* WRh₈ (I4/mmm): DFT (PBEsol) (remark: without LO-TO splitting) top zone-centre optical mode 241 cm-1